DFT results

Compound	System	Method	Lowest Wiberg bond order from Hf to the ligand's carboxyl O	Highest Wiberg bond order from Hf to the ligand's carboxyl O	Wiberg bond order from Hf to the ligand's amine N	Wiberg bond order from Hf to hydroxide	Lowest Wiberg bond order from Hf to water	Highest Wiberg bond order from Hf to water
[Hf(C6H6NO6)(OH)(H2O)3] species in an aqueous medium	dodecahedral, singlet, ligand bound by 1 amine N and 3 carboxyl O; ligand, in any protonation state: nitrilotriacetate	ωB97M-V/SMD//B3LYP-D4 with no outer waters	0.45	0.52	0.32	0.80	0.30	0.36